DFT results

formula & space group & system & theory & result \\
\hline
MgSbO2F & P2_1/m, No. 11 & +1% strain applied along the [001] axis & r2SCANh & computed VBM–CBM gap 4.41 eV \\
ordered HgIn0.5Al0.5I2 & P1, No. 1 & +1.5% (001) biaxial strain & GGA-PBEsol & lowest ω_opt(Γ) (< 0 if imaginary) 10.85 cm^-1 \\